Computed values

formula; space group; system; method; result
Sn2Ni; Fm-3m; (110) slab, without spin polarization; DFT-r2SCAN; specific surface energy 0.72 J/m^2
Mo2MgN3; P63/mmc; -; isotropic Eliashberg theory in r²SCAN; isotropic Eliashberg Tc (r2SCAN) 6.6 K